Calculated properties

Calculations on the (100) surface of KNa4I5 (Immm) (4.6 Å film) with DFT-PBEsol yield a calculated electronic band gap of 3.5 eV. Calculations on a two-dimensional structure of monoclinic VTe₃ (P2₁/m, monoclinic) (layer count 2) with rev-vdW-DF2 yield a calculated electronic band gap of 0.0 eV. With SG4, we obtain for the (101) tetragonal LaAgF₄ surface (P4/mmm, tetragonal) (6.6 Å thick) a calculated electronic band gap of 3.0 eV. With DFT-r2SCAN, we obtain for the (110) cubic Nb₂VMo surface (F-43m, cubic) (8.9 Å thick) a calculated electronic band gap of 0.0 eV. Calculations on the (010) surface of YSc5S6 (C2/m) (5.5 Å film) with HISS+SOC yield a calculated electronic band gap of 0.0 eV. Calculations on the (001) surface of Zr2Ni7 (C2/m) (17.9 Å film) with DFT-HSE06 yield a calculated electronic band gap of 0.0 eV. With BLYP+D3(BJ), we obtain for Rb2MgZnAu2Te4 (C222) a calculated electronic band gap of 1.9 eV. With DFT-HSE06, we obtain for trigonal MgHfN₂ (P3m1, trigonal) a calculated electronic band gap of 3.5 eV.